First-principles data

crystal, case, functional, remark, result
gaseous Mo(CO), name: carbonylmolybdenum, ωB97M-V//ωB97X-D3(BJ), -, Mo 4d character of the vertically ionized orbital 63 %; C 2p character of the vertically ionized orbital 19 %; O 2p character of the vertically ionized orbital 17 %; hole-orbital RMS radius (vertical ionisation) 1.6 Å
gaseous MoO2(Me-amd), "name: (N,N'-dimethylacetamidinato)dioxomolybdenum", ωB97M-V//ωB97X-D3(BJ), -, Mo 4d character of the vertically ionized orbital 66 %; O 2p character of the vertically ionized orbital 22 %; Mo 5s character of the vertically ionized orbital 7 %; hole-orbital RMS radius (vertical ionisation) 1.4 Å
gaseous MoCl(CO), name: carbonylchloromolybdenum, ωB97M-V//ωB97X-D3(BJ), -, Mo 4d character of the vertically ionized orbital 51 %; Mo 5s character of the vertically ionized orbital 39 %; Cl 3p character of the vertically ionized orbital 5 %; hole-orbital RMS radius (vertical ionisation) 1.6 Å
gaseous Mo(CO)3(NH3), name: amminetricarbonylmolybdenum, ωB97M-V//ωB97X-D3(BJ), -, Mo 4d character of the vertically ionized orbital 69 %; O 2p character of the vertically ionized orbital 18 %; C 2p character of the vertically ionized orbital 10 %; hole-orbital RMS radius (vertical ionisation) 1.7 Å
gaseous Mo(cod)(CO), "name: carbonyl(1,5-cyclooctadiene)molybdenum", ωB97M-V//ωB97X-D3(BJ), -, Mo 4d character of the vertically ionized orbital 76 %; C 2p character of the vertically ionized orbital 10 %; O 2p character of the vertically ionized orbital 5 %; hole-orbital RMS radius (vertical ionisation) 1.6 Å
gaseous Mo(MeCp)(CO), name: carbonyl(methylcyclopentadienyl)molybdenum, ωB97M-V//ωB97X-D3(BJ), a ground state's spin is unsure, Mo 4d character of the vertically ionized orbital 71 %; C 2p character of the vertically ionized orbital 15 %; O 2p character of the vertically ionized orbital 11 %; hole-orbital RMS radius (vertical ionisation) 1.7 Å
gaseous Mo(SiMe3)F5, name: pentafluoro(trimethylsilyl)molybdenum, ωB97M-V//ωB97X-D3(BJ), -, Mo 4d character of the vertically ionized orbital 44 %; F 2p character of the vertically ionized orbital 20 %; Si 3p character of the vertically ionized orbital 16 %; C 2p character of the vertically ionized orbital 8 %; hole-orbital weight outside the occupied free-atom shells (vertical ionization) 6 %; hole-orbital RMS radius (vertical ionisation) 1.8 Å
gaseous MoCl5(OMe2), name: pentachloro(dimethyl ether)molybdenum, ωB97M-V//ωB97X-D3(BJ), -, Mo 4d character of the vertically ionized orbital 59 %; Cl 3p character of the vertically ionized orbital 37 %; hole-orbital RMS radius (vertical ionisation) 1.7 Å